IrCuAl2 (Cmme) was studied in DFT (r2SCAN), where its G-modulus equals 106 GPa and its Young modulus equals 270 GPa.
tribarium tungstate (Ba3WO6) (#225) was studied in HSEsol, where its E_f equals -2.70 eV atom⁻¹.
Within r2SCAN+D4, silicon monotelluride (SiTe) (#160) is found to have a net magnetic moment μ of 0.00 μ_B/atom.
BaMo2O12P2 (#14) was studied in DFT (r2SCAN), where its electronic contribution to the dielectric constant from r2SCAN equals 3.40.
Within DFT (r2SCAN), Ag7Cd (Fm-3m) is found to have a calculated bandgap of 0.00 eV.
Within an optimally tuned hybrid (PBE-based, with a spin-orbit correction), Bi2Ge3O9 (#176) is found to have a calculated Eg^dir − Eg (optimally tuned hybrid) of 0.00 eV.
Ca4SiP4 (P-43n) was studied in r2SCAN+rVV10, where its E_f equals -1.24 eV atom⁻¹.
Within r2SCAN+rVV10, CdAl4Sb4S (I-4) is found to have a net magnetic moment μ of 0.00 μ_B/atom.
Within r2SCAN+rVV10, SbSe2 (#36) is found to have an atomic volume of 26.7 Å^3/atom.
Ca7Sn3N2 (Cmmm) was studied in Meep, on r2SCAN, where its image contrast of the mask's dense lines equals 94.3 % and its best focus (BF) difference between two pitches on the photomask equals 14.6 nm.
Within DFT (r2SCAN), the (103) surface of Ba5Ga2Bi (I4/mcm) is found to have a γ_surf of 0.46 J/m².
Pb2Rh3S2 (#166) was studied in r2SCAN+rVV10, where its density ρ equals 9.96 g/cm^3, its E_compound − E_competing phases equals -59 meV per atom, its cohesive energy Ec equals 4.70 eV atom⁻¹ and its electronic DOS g(EF) equals 0.50 per eV per atom. In experiments on it, the density is 10.01 g/cm³ (rhombohedral, directly measured).